δ-titanium hydride(111) [No. 225] (film 10.1 angstroms in thickness) was studied in DFT (PBEsol) (remark: doubtful: the average over energy may be far from the value at the Fermi level itself, and can even change the other way), where its average DOS within approximately ±0.2 eV of the Fermi level equals 0.727 states/eV per atom.